Computed values

| crystal | system | functional | remark | co-adsorption energy of both molecules before reaction (negative if bound) [eV] | reaction energy (from the separated reactants to the separated products) [eV] | reaction energy (from the separated reactants to the separated products, at the best site found) [eV] | reaction energy (from the separated reactants to the adsorbed products, before desorption) [eV] | desorption energy of the gaseous product [eV] |
|---|---|---|---|---|---|---|---|---|
| a-SiO$_{2}$ with F at an areal density of 4.1 × 10¹⁴ cm⁻² | etch step (*O)3SiF + HF(g) + NH3(g) → (*O)2SiF2 + *OH + NH3(g) (HF breaking the Si-O back bond, with NH3 as the proton's relay), at the Si atom initially bonded to one F (1.56 Å) and three O (1.61, 1.62, 1.64 Å), 1.64 Å bond cleaved, 1.45 nm² surface cell | HSE06-D3(BJ)//r2SCAN+rVV10 | not checked against measurements; one patch of a glass that a learned potential made; one site of one small amorphous model; the surface is metastable, as it has a lower form | -1.22 | -1.19 | -1.34 | -2.03 | 0.84 |